Relaxed structures from a DFT study of the reaction Si2Cl6* → SiCl2SiCl3* + Cl* on Si-terminated TaSi2(10-12) precovered with 6.5 CH3O per nm²

They can include metastable forms and reference structures, such as a clean host or a free molecule. Learned potentials proposed many of the starting structures, and made any amorphous part.

A slab (C10H30O10Si60Ta27), relaxed in rev-vdW-DF2 with the first 45 atoms held:
137
Lattice="14.3049 0 0 -4.6427 10.6756 0 0 0 30" pbc="T T F"
Si 10.787 1.638 6
Si 6.519 2.264 6.038
Si -0.298 5.197 6
Si 9.74 5.822 6.038
Si 2.923 8.755 6
Si -1.344 9.381 6.038
Si 13.721 0.529 6.488
Si 2.636 4.087 6.488
Si 5.857 7.646 6.488
Ta 8.317 0.564 6.88
Si 4.068 1.101 6.86
Ta 11.538 4.123 6.88
Si 7.289 4.66 6.86
Ta 0.454 7.681 6.88
Si 10.509 8.218 6.86
Ta 0.257 3.004 7.31
Ta 3.478 6.563 7.31
Ta 6.698 10.121 7.31
Ta 1.67 0.107 7.74
Ta 4.891 3.665 7.74
Ta 8.112 7.224 7.74
Si 9.069 3.049 7.759
Si -2.015 6.607 7.759
Si 1.205 10.166 7.759
Si 12.182 1.921 8.132
Si 1.098 5.48 8.132
Si 4.319 9.038 8.132
Si 6.761 2.045 8.581
Si 2.493 2.671 8.62
Si 9.981 5.604 8.581
Si 5.714 6.229 8.62
Si -1.103 9.162 8.581
Si 8.935 9.788 8.62
Si 9.695 0.936 9.069
Si -1.389 4.494 9.069
Si 1.831 8.053 9.069
Si 0.042 1.508 9.442
Si 3.263 5.067 9.442
Si 6.483 8.625 9.442
Ta 4.291 0.971 9.461
Ta 7.512 4.53 9.461
Ta 10.733 8.088 9.461
Ta 10.536 3.411 9.891
Ta -0.548 6.97 9.891
Ta 2.672 10.528 9.891
Ta 11.949 0.524 10.282
Si 5.053 3.461 10.316
Ta 0.862 4.083 10.28
Si 8.274 7.01 10.319
Ta 4.094 7.641 10.298
Si -2.804 10.573 10.322
Si 8.182 2.319 10.689
Si 11.394 5.872 10.687
Si 0.312 9.434 10.696
Si 12.773 3.088 11.145
Si 1.699 6.646 11.149
Si 4.918 10.197 11.135
Si 2.674 2.454 11.249
Si 9.121 9.579 11.228
Si 5.888 6.022 11.324
Si -2.197 8.486 11.748
Si 5.615 1.383 11.77
Si 8.873 4.91 11.76
Ta 0.243 1.42 11.989
Ta 3.468 4.946 11.985
Ta 6.713 8.539 11.983
Si -0.701 5.423 12.14
Si 2.526 8.979 12.142
Si 10.364 1.884 12.162
Ta 3.302 0.254 12.439
Ta 6.541 3.78 12.404
Ta 9.76 7.377 12.391
Ta 7.933 0.822 12.793
Ta 11.148 4.385 12.826
Ta 0.072 7.934 12.818
Si 12.166 0.338 12.887
Si 1.078 3.866 12.895
Si 4.325 7.436 12.934
Si -3.695 9.915 13.15
Si 4.183 2.889 13.321
Si 7.429 6.375 13.274
Si 8.798 3.139 13.547
Si -2.251 6.678 13.487
Si 0.976 10.23 13.482
Si 12.956 2.693 13.737
Si 1.828 6.189 13.747
Si 5.148 9.88 13.719
O 3.46 1.63 14.279
O 9.996 8.741 14.282
O 5.467 3.438 14.411
O 6.602 0.411 14.64
O 9.899 3.907 14.646
O -1.309 7.579 14.627
O 7.302 5.99 14.913
H 1.56 1.707 15.141
H 8.108 9.093 15.109
C 2.617 1.778 15.44
O -0.951 2.315 15.351
O 2.211 5.779 15.36
C 9.155 8.965 15.427
O 5.534 9.655 15.365
H 5.329 6.007 15.579
C 5.849 3.071 15.738
H 6.935 2.893 15.765
C 6.307 6.462 15.816
H 6.204 7.558 15.78
H 2.95 9.667 15.819
H 2.803 2.755 15.912
H 9.587 5.493 15.947
C 2.319 10.56 15.926
H 11.555 0.426 15.992
H 9.857 0.97 15.959
H 5.326 2.154 16.042
C 9.781 4.41 15.978
C -1.081 7.293 16.009
H 3.488 7.309 15.997
H 9.495 9.865 15.961
H 2.864 0.964 16.14
H 0.335 3.776 16.117
H -0.389 6.443 16.121
H 9.233 8.08 16.077
C 10.513 0.104 16.174
H -1.4 4.187 16.183
C -0.676 3.357 16.279
C 2.562 6.785 16.3
H 5.59 3.891 16.425
H 1.765 7.542 16.408
H 7.525 0.662 16.462
H 8.945 3.91 16.49
H 10.722 4.199 16.507
H -2.041 7.062 16.498
H -0.64 8.191 16.467
H 1.402 10.312 16.487
H 6.604 6.156 16.834
H 5.757 10.492 17.231
H -0.738 2.942 17.297
H 2.731 6.301 17.276
